With r2SCAN meta-GGA, we obtain for spinel magnesium thioaluminate(311) surface a surface energy γ of 0.70 J/m2.

Calculations on Cu3Au-type PtNi$_{3}$(111) surface with r2SCAN meta-GGA yield a surface energy γ of 1.86 J/m2.

Calculations on the (113) surface of Ta2Os4ZnSn (P4/mmm) with r2SCAN meta-GGA yield a surface energy γ of 2.74 J/m2.

Calculations on the (016) surface of ScVCoB6 (P2/m) (no spin) with r2SCAN meta-GGA yield a surface energy γ of 2.26 J/m2.

Calculations on CuAu-ordered Ga$_{0.5}$Al$_{0.5}$N(100) surface (P$\bar{4}$m2) with r2SCAN meta-GGA yield a surface energy γ of 2.28 J/m2.

Calculations on V$_{4}$KO$_{10}$F(110) surface (Cmc2$_{1}$) with r2SCAN meta-GGA yield a surface energy γ of 0.26 J/m2.

With r2SCAN meta-GGA, we obtain for Ir$_{2}$As(210) surface (Fm$\bar{3}$m) a surface energy γ of 1.62 J/m2.

Calculations on BeZnS$_{2}$(210) surface (Pna2$_{1}$) with r2SCAN meta-GGA yield a surface energy γ of 0.55 J/m2.

Calculations on the (112) surface of NdAg2Ge2 (I4/mmm) with r2SCAN meta-GGA yield a surface energy γ of 1.01 J/m2.

Calculations on Sn$_{2}$In$_{3}$Au$_{3}$Pt$_{2}$Zr$_{5}$(011) surface (Imm2) with r2SCAN meta-GGA (remark: may be polar) yield a surface energy γ of 1.81 J/m2.

With r2SCAN meta-GGA, we obtain for Ca$_{3}$H$_{3}$Cl(001) surface (P4/nmm) a surface energy γ of 0.14 J/m2.

Calculations on the (10-11) surface of BaHfSe3 (P63/mmc) with r2SCAN+U (remark: perhaps lowered by a distortion) yield a surface energy γ of 0.46 J/m2.

With r2SCAN+rVV10, we obtain for the (010) surface of InAl2Sb3 (Cc) a surface energy γ of 0.66 J/m2.

With r2SCAN meta-GGA, we obtain for the (111) surface of La3RuN4S (Pnma) a surface energy γ of 0.86 J/m2.

With r2SCAN meta-GGA, we obtain for the (001) surface of BiGa2O4 (I41/amd) a surface energy γ of 0.61 J/m2.

Calculations on Be$_{4}$RuFe$_{5}$Si$_{6}$(101) surface (I4/mmm) (spin-paired calculation) with r2SCAN meta-GGA yield a surface energy γ of 2.18 J/m2.